Relaxed structures from a DFT study of B2H6 adsorbed on θ-TaN(0001), with a full layer of NH in the places of the next N

They can include metastable forms and reference structures, such as a clean host or a free molecule. Learned potentials proposed many of the starting structures, and made any amorphous part.

A slab (B2H18N48Ta48), relaxed in r2SCAN+rVV10 with the first 36 atoms held:
116
Lattice="10.1499 0 0 -5.0749 8.79 0 0 0 32" pbc="T T F"
Ta 0 0 5
Ta 5.075 0 5
Ta 2.537 1.465 5
Ta 7.612 1.465 5
Ta 0 2.93 5
Ta 5.075 2.93 5
Ta -2.537 4.395 5
Ta 2.537 4.395 5
Ta 0 5.86 5
Ta 5.075 5.86 5
Ta -2.537 7.325 5
Ta 2.537 7.325 5
N 3.383 0 6.44
N 8.458 0 6.44
N 0.846 1.465 6.44
N 5.921 1.465 6.44
N -1.692 2.93 6.44
N 3.383 2.93 6.44
N 0.846 4.395 6.44
N 5.921 4.395 6.44
N -1.692 5.86 6.44
N 3.383 5.86 6.44
N -4.229 7.325 6.44
N 0.846 7.325 6.44
Ta 0 0 7.88
Ta 5.075 0 7.88
Ta 2.537 1.465 7.88
Ta 7.612 1.465 7.88
Ta 0 2.93 7.88
Ta 5.075 2.93 7.88
Ta -2.537 4.395 7.88
Ta 2.537 4.395 7.88
Ta 0 5.86 7.88
Ta 5.075 5.86 7.88
Ta -2.537 7.325 7.88
Ta 2.537 7.325 7.88
N 3.383 -0.001 9.313
N 8.458 -0.001 9.312
N 0.845 1.465 9.313
N 5.92 1.464 9.313
N -1.692 2.93 9.313
N 3.383 2.929 9.313
N 0.846 4.395 9.313
N 5.921 4.395 9.313
N -1.692 5.859 9.313
N 3.383 5.86 9.313
N -4.23 7.325 9.313
N 0.845 7.324 9.313
Ta 10.148 -0.001 10.77
Ta 2.537 1.464 10.77
Ta 7.611 1.464 10.77
Ta -0.001 2.929 10.77
Ta 5.075 2.929 10.77
Ta 2.537 4.394 10.77
Ta 7.612 4.394 10.773
Ta -0.001 5.858 10.77
Ta 5.075 5.859 10.77
Ta -2.539 7.323 10.77
Ta 2.537 7.324 10.77
Ta -0.001 8.788 10.77
N 3.382 -0.001 12.174
N 0.845 1.465 12.174
N 5.919 1.463 12.174
N 3.383 2.929 12.175
N 8.457 2.93 12.178
N 0.847 4.394 12.174
N 5.922 4.394 12.178
N -1.693 5.858 12.178
N 3.383 5.859 12.174
N 0.845 7.323 12.175
N 5.919 7.326 12.174
N 3.382 8.789 12.174
Ta 10.147 0.002 13.638
Ta 2.536 1.464 13.638
Ta 7.607 1.463 13.634
Ta 0 2.932 13.635
Ta 5.076 2.926 13.636
Ta 2.54 4.393 13.638
Ta -0.001 5.855 13.635
Ta 5.076 5.86 13.635
Ta -2.542 7.323 13.634
Ta 2.536 7.323 13.638
Ta -0.003 8.785 13.638
Ta 7.612 4.394 13.656
N 3.383 0.001 14.87
N 8.458 0.002 14.87
N 0.845 1.467 14.871
N 5.919 1.462 14.869
N 3.385 2.932 14.871
N 8.464 2.919 14.872
N 0.85 4.397 14.869
N 5.91 4.396 14.877
N -1.686 5.873 14.875
N 3.385 5.861 14.871
N -4.231 7.329 14.869
N 0.845 7.326 14.871
H 3.386 0.011 15.883
H 8.46 0.005 15.882
H 0.851 1.474 15.883
H 5.924 1.474 15.88
H 8.512 2.834 15.877
H 3.387 2.937 15.883
H 0.852 4.403 15.881
H 5.814 4.415 15.884
H 3.385 5.868 15.883
H -1.642 5.984 15.879
H -4.228 7.335 15.881
H 0.851 7.331 15.883
H -2.416 4.398 17.059
H 6.777 2.825 17.942
H -0.645 3.788 17.882
B -1.529 4.574 18.017
B 6.976 3.993 18.056
H -1.31 5.739 18.134
H 6.082 4.767 18.196
H -2.297 4.192 19.017

A slab (B2H18N48Ta48), relaxed in r2SCAN+rVV10 with the first 36 atoms held:
116
Lattice="10.1499 0 0 -5.0749 8.79 0 0 0 32" pbc="T T F"
Ta 0 0 5
Ta 5.075 0 5
Ta 2.537 1.465 5
Ta 7.612 1.465 5
Ta 0 2.93 5
Ta 5.075 2.93 5
Ta -2.537 4.395 5
Ta 2.537 4.395 5
Ta 0 5.86 5
Ta 5.075 5.86 5
Ta -2.537 7.325 5
Ta 2.537 7.325 5
N 3.383 0 6.44
N 8.458 0 6.44
N 0.846 1.465 6.44
N 5.921 1.465 6.44
N -1.692 2.93 6.44
N 3.383 2.93 6.44
N 0.846 4.395 6.44
N 5.921 4.395 6.44
N -1.692 5.86 6.44
N 3.383 5.86 6.44
N -4.229 7.325 6.44
N 0.846 7.325 6.44
Ta 0 0 7.88
Ta 5.075 0 7.88
Ta 2.537 1.465 7.88
Ta 7.612 1.465 7.88
Ta 0 2.93 7.88
Ta 5.075 2.93 7.88
Ta -2.537 4.395 7.88
Ta 2.537 4.395 7.88
Ta 0 5.86 7.88
Ta 5.075 5.86 7.88
Ta -2.537 7.325 7.88
Ta 2.537 7.325 7.88
N 3.383 -0.001 9.313
N 8.458 0 9.313
N 0.846 1.464 9.313
N 5.92 1.465 9.313
N -1.692 2.929 9.313
N 3.384 2.929 9.314
N 0.846 4.394 9.313
N 5.92 4.394 9.313
N -1.692 5.859 9.313
N 3.382 5.86 9.312
N -4.229 7.325 9.312
N 0.845 7.324 9.312
Ta 10.149 -0.001 10.769
Ta 2.538 1.464 10.771
Ta 7.611 1.465 10.77
Ta 0 2.929 10.77
Ta 5.075 2.929 10.773
Ta 2.538 4.393 10.771
Ta 7.611 4.393 10.77
Ta -0.001 5.858 10.77
Ta 5.074 5.858 10.769
Ta -2.539 7.323 10.769
Ta 2.536 7.324 10.769
Ta -0.001 8.789 10.769
N 8.457 0.001 12.175
N 0.847 1.464 12.175
N 5.92 1.463 12.178
N -1.69 2.929 12.175
N 3.387 2.929 12.179
N 0.847 4.394 12.174
N 5.92 4.395 12.177
N -1.693 5.858 12.175
N 3.381 5.861 12.174
N 0.845 7.323 12.173
N 5.919 7.326 12.173
N -1.694 8.787 12.174
Ta 10.148 0 13.637
Ta 2.54 1.463 13.639
Ta 7.612 1.468 13.638
Ta 0.005 2.928 13.636
Ta 2.54 4.393 13.639
Ta 7.612 4.389 13.638
Ta -0.002 5.856 13.637
Ta 5.069 5.86 13.629
Ta -2.541 7.32 13.638
Ta 2.534 7.327 13.638
Ta -0.006 8.786 13.629
Ta 5.077 2.929 13.655
N 8.458 0.001 14.872
N 5.924 1.449 14.871
N 0.847 1.466 14.871
N -1.683 2.931 14.87
N 3.38 2.931 14.881
N 0.848 4.396 14.871
N 5.924 4.413 14.871
N -1.692 5.861 14.872
N 3.383 5.864 14.869
N -4.23 7.326 14.869
N 0.845 7.326 14.869
N -1.692 8.787 14.869
H 3.388 0.002 15.881
H 8.464 0.007 15.884
H 5.937 1.321 15.873
H 0.847 1.471 15.883
H -1.644 2.937 15.881
H 3.341 2.935 15.892
H 0.848 4.402 15.883
H 5.939 4.554 15.871
H -1.686 5.866 15.884
H 3.389 5.87 15.88
H -4.229 7.337 15.881
H 0.847 7.326 15.881
H 5.86 2.939 17.042
H 7.376 1.892 17.918
H 7.395 3.969 17.903
B 6.805 2.936 17.955
H 4.475 1.92 18.134
B 5.065 2.953 18.087
H 4.496 3.998 18.121
H 6.007 2.949 19.005

A slab (B2H18N48Ta48), relaxed in r2SCAN+rVV10 with the first 36 atoms held:
116
Lattice="10.1499 0 0 -5.0749 8.79 0 0 0 32" pbc="T T F"
Ta 0 0 5
Ta 5.075 0 5
Ta 2.537 1.465 5
Ta 7.612 1.465 5
Ta 0 2.93 5
Ta 5.075 2.93 5
Ta -2.537 4.395 5
Ta 2.537 4.395 5
Ta 0 5.86 5
Ta 5.075 5.86 5
Ta -2.537 7.325 5
Ta 2.537 7.325 5
N 3.383 0 6.44
N 8.458 0 6.44
N 0.846 1.465 6.44
N 5.921 1.465 6.44
N -1.692 2.93 6.44
N 3.383 2.93 6.44
N 0.846 4.395 6.44
N 5.921 4.395 6.44
N -1.692 5.86 6.44
N 3.383 5.86 6.44
N -4.229 7.325 6.44
N 0.846 7.325 6.44
Ta 0 0 7.88
Ta 5.075 0 7.88
Ta 2.537 1.465 7.88
Ta 7.612 1.465 7.88
Ta 0 2.93 7.88
Ta 5.075 2.93 7.88
Ta -2.537 4.395 7.88
Ta 2.537 4.395 7.88
Ta 0 5.86 7.88
Ta 5.075 5.86 7.88
Ta -2.537 7.325 7.88
Ta 2.537 7.325 7.88
N 3.383 0 9.312
N 8.458 -0.001 9.313
N 0.845 1.464 9.313
N 5.92 1.465 9.313
N -1.692 2.93 9.313
N 3.383 2.929 9.312
N 0.845 4.394 9.313
N 5.92 4.395 9.313
N -1.691 5.859 9.312
N 3.383 5.86 9.313
N -4.23 7.324 9.313
N 0.846 7.324 9.313
Ta 2.536 1.463 10.77
Ta 7.611 1.464 10.769
Ta -0.001 2.928 10.77
Ta 5.074 2.929 10.77
Ta 2.537 4.393 10.769
Ta 7.611 4.394 10.77
Ta 0 5.859 10.77
Ta 5.074 5.859 10.772
Ta -2.538 7.324 10.769
Ta 2.538 7.324 10.771
Ta 0 8.789 10.77
Ta 5.074 8.788 10.771
N 3.385 -0.001 12.173
N 8.457 0.001 12.176
N 0.844 1.462 12.177
N 5.919 1.466 12.174
N -1.693 2.931 12.174
N 3.382 2.927 12.174
N 0.844 4.393 12.174
N 5.919 4.396 12.177
N -1.69 5.859 12.174
N 3.382 5.858 12.177
N -4.228 7.324 12.177
N 0.848 7.324 12.176
Ta 2.535 1.46 13.638
Ta 7.609 1.468 13.631
Ta -0.003 2.925 13.638
Ta 5.072 2.931 13.639
Ta 2.534 4.389 13.631
Ta 7.61 4.396 13.638
Ta 0.002 5.858 13.638
Ta 5.072 5.861 13.646
Ta -2.533 7.323 13.63
Ta 2.54 7.324 13.644
Ta 0.002 8.788 13.638
Ta 5.072 8.785 13.643
N 3.385 0 14.87
N 8.453 0.01 14.872
N 0.847 1.466 14.875
N 5.921 1.468 14.87
N -1.692 2.932 14.87
N 3.382 2.93 14.87
N 0.846 4.394 14.87
N 5.922 4.395 14.875
N -1.689 5.862 14.869
N 3.376 5.85 14.871
N -4.216 7.328 14.872
N 0.846 7.326 14.874
H 3.393 0.004 15.882
H 8.415 0.109 15.878
H 0.852 1.477 15.887
H 5.927 1.473 15.882
H -1.692 2.939 15.882
H 3.385 2.936 15.881
H 0.849 4.399 15.881
H 5.929 4.396 15.887
H 3.326 5.783 15.877
H -1.687 5.869 15.881
H 0.847 7.333 15.886
H -4.096 7.356 15.875
H 4.318 7.248 17.088
H 4.734 5.425 17.907
H 2.462 7.221 17.931
B 4.923 6.591 18.053
B 3.554 7.672 18.07
H 8.807 0.05 18.218
H 6.02 7.031 18.192
H 4.169 7.029 19.04

A slab (B2H18N48Ta48), relaxed in rev-vdW-DF2 with the first 36 atoms held:
116
Lattice="10.1844 0 0 -5.0922 8.8199 0 0 0 32.1088" pbc="T T F"
Ta 0 0 5.017
Ta 5.092 0 5.017
Ta 2.546 1.47 5.017
Ta 7.638 1.47 5.017
Ta 0 2.94 5.017
Ta 5.092 2.94 5.017
Ta -2.546 4.41 5.017
Ta 2.546 4.41 5.017
Ta 0 5.88 5.017
Ta 5.092 5.88 5.017
Ta -2.546 7.35 5.017
Ta 2.546 7.35 5.017
N 3.394 0 6.462
N 8.487 0 6.462
N 0.849 1.47 6.462
N 5.941 1.47 6.462
N -1.698 2.94 6.462
N 3.395 2.94 6.462
N 0.849 4.41 6.462
N 5.941 4.41 6.462
N -1.698 5.88 6.462
N 3.394 5.88 6.462
N -4.243 7.35 6.462
N 0.849 7.35 6.462
Ta 0 0 7.907
Ta 5.092 0 7.907
Ta 2.546 1.47 7.907
Ta 7.638 1.47 7.907
Ta 0 2.94 7.907
Ta 5.092 2.94 7.907
Ta -2.546 4.41 7.907
Ta 2.546 4.41 7.907
Ta 0 5.88 7.907
Ta 5.092 5.88 7.907
Ta -2.546 7.35 7.907
Ta 2.546 7.35 7.907
N 3.394 0 9.345
N 8.487 0 9.344
N 0.848 1.47 9.344
N 5.941 1.47 9.345
N -1.698 2.94 9.345
N 3.395 2.94 9.345
N 0.849 4.41 9.345
N 5.942 4.41 9.345
N -1.698 5.879 9.345
N 3.395 5.88 9.345
N -4.244 7.35 9.344
N 0.848 7.35 9.345
Ta 10.183 0 10.806
Ta 2.546 1.469 10.806
Ta 7.637 1.47 10.806
Ta -0.001 2.94 10.806
Ta 5.092 2.939 10.806
Ta 2.546 4.409 10.806
Ta 7.638 4.409 10.809
Ta -0.001 5.878 10.806
Ta 5.092 5.879 10.806
Ta -2.547 7.348 10.806
Ta 2.545 7.349 10.806
Ta -0.001 8.818 10.806
N 3.394 0 12.215
N 8.486 0 12.215
N 0.849 1.471 12.214
N 5.94 1.469 12.215
N -1.698 2.941 12.218
N 3.395 2.94 12.215
N 0.85 4.41 12.215
N 5.943 4.41 12.219
N -1.698 5.879 12.218
N 3.395 5.88 12.215
N 0.849 7.349 12.215
N -4.244 7.351 12.215
Ta 10.182 0.002 13.682
Ta 2.546 1.469 13.682
Ta 7.635 1.469 13.678
Ta 0.001 2.942 13.678
Ta 5.093 2.938 13.681
Ta -2.546 4.409 13.699
Ta 2.549 4.409 13.682
Ta 0 5.877 13.68
Ta 5.093 5.881 13.679
Ta -2.549 7.349 13.679
Ta 2.545 7.349 13.682
Ta -0.002 8.816 13.683
N 3.395 0.001 14.922
N 8.488 0.002 14.921
N 0.849 1.472 14.921
N 5.939 1.468 14.92
N -1.691 2.93 14.922
N 3.396 2.942 14.922
N 0.853 4.412 14.92
N 5.931 4.412 14.926
N -1.692 5.891 14.926
N 3.397 5.882 14.922
N -4.244 7.354 14.921
N 0.849 7.351 14.922
H 3.398 0.009 15.944
H 8.488 0.005 15.943
H 0.854 1.478 15.943
H 5.944 1.478 15.941
H -1.64 2.851 15.936
H 3.398 2.946 15.944
H 0.853 4.415 15.941
H 5.841 4.433 15.943
H 3.396 5.888 15.944
H -1.655 5.986 15.942
H -4.244 7.361 15.942
H 0.853 7.356 15.944
H -2.479 4.348 17.166
H -0.657 3.942 18.031
H 6.906 2.678 18.06
B -1.63 4.63 18.141
B 6.975 3.869 18.159
H -1.544 5.82 18.245
H 5.993 4.544 18.274
H -2.373 4.175 19.137

A slab (B2H18N48Ta48), relaxed in vdW-DF2 with the first 36 atoms held:
116
Lattice="10.427 0 0 -5.2135 9.03 0 0 0 32.8736" pbc="T T F"
Ta 0 0 5.137
Ta 5.214 0 5.137
Ta 2.606 1.505 5.137
Ta 7.82 1.505 5.137
Ta 0 3.01 5.137
Ta 5.214 3.01 5.137
Ta -2.606 4.515 5.137
Ta 2.606 4.515 5.137
Ta 0 6.02 5.137
Ta 5.213 6.02 5.137
Ta -2.606 7.525 5.137
Ta 2.606 7.525 5.137
N 3.475 0 6.616
N 8.689 0 6.616
N 0.869 1.505 6.616
N 6.083 1.505 6.616
N -1.738 3.01 6.616
N 3.475 3.01 6.616
N 0.869 4.515 6.616
N 6.083 4.515 6.616
N -1.738 6.02 6.616
N 3.475 6.02 6.616
N -4.345 7.525 6.616
N 0.869 7.525 6.616
Ta 0 0 8.095
Ta 5.214 0 8.095
Ta 2.606 1.505 8.095
Ta 7.82 1.505 8.095
Ta 0 3.01 8.095
Ta 5.214 3.01 8.095
Ta -2.606 4.515 8.095
Ta 2.606 4.515 8.095
Ta 0 6.02 8.095
Ta 5.213 6.02 8.095
Ta -2.606 7.525 8.095
Ta 2.606 7.525 8.095
N 3.475 -0.001 9.566
N 8.689 -0.001 9.566
N 0.869 1.504 9.566
N 6.082 1.504 9.566
N -1.738 3.01 9.566
N 3.475 3.01 9.566
N 0.869 4.515 9.566
N 6.083 4.514 9.566
N -1.738 6.019 9.566
N 3.475 6.019 9.566
N -4.345 7.525 9.566
N 0.868 7.524 9.566
Ta 10.426 -0.001 11.064
Ta 2.606 1.504 11.065
Ta 7.819 1.504 11.064
Ta -0.001 3.01 11.064
Ta 5.213 3.009 11.065
Ta 2.607 4.514 11.065
Ta 7.82 4.514 11.067
Ta -0.001 6.019 11.065
Ta 5.213 6.019 11.065
Ta -2.608 7.524 11.065
Ta 2.606 7.524 11.065
Ta -0.001 9.028 11.065
N 3.475 -0.001 12.506
N 8.688 -0.001 12.506
N 0.869 1.505 12.506
N 6.081 1.503 12.506
N -1.738 3.009 12.508
N 3.476 3.009 12.506
N 0.87 4.514 12.506
N 6.083 4.514 12.509
N -1.739 6.019 12.509
N 3.475 6.02 12.506
N -4.346 7.526 12.506
N 0.868 7.524 12.506
Ta 10.425 0.001 14.01
Ta 2.606 1.504 14.011
Ta 7.816 1.503 14.006
Ta 0 3.011 14.007
Ta 5.215 3.007 14.01
Ta 2.609 4.514 14.011
Ta 7.82 4.513 14.023
Ta -0.001 6.016 14.01
Ta 5.214 6.02 14.008
Ta -2.61 7.523 14.008
Ta 2.605 7.523 14.011
Ta -0.002 9.026 14.011
N 3.475 0 15.26
N 8.69 0.001 15.259
N 0.868 1.506 15.259
N 6.081 1.503 15.259
N -1.732 3 15.258
N 3.477 3.011 15.26
N 0.872 4.516 15.259
N 6.074 4.517 15.264
N -1.734 6.029 15.263
N 3.477 6.021 15.26
N -4.346 7.528 15.259
N 0.869 7.526 15.261
H 3.477 0.005 16.277
H 8.69 0.004 16.276
H 0.871 1.511 16.276
H 6.085 1.507 16.276
H -1.694 2.933 16.27
H 3.477 3.014 16.278
H 0.875 4.516 16.276
H 6.011 4.534 16.278
H 3.477 6.024 16.277
H -1.711 6.101 16.276
H -4.345 7.533 16.276
H 0.871 7.529 16.278
H -2.459 4.401 17.671
H 7.117 2.77 18.549
H -0.65 3.963 18.503
B -1.593 4.669 18.622
B 7.22 3.945 18.65
H -1.479 5.843 18.72
H 6.271 4.644 18.766
H -2.348 4.227 19.608
